Calculated properties

Within G₀W₀@r²SCAN (with r²SCAN's spin-orbit coupling added), Be2GeSiP4 (I-4) is found to have a calculated direct bandgap E<sub>g</sub>,dir (G0W0 with SOC) of 2.12 eV and a calculated E<sub>g</sub>,dir − E<sub>g</sub> (G0W0+SOC) of 0.34 eV.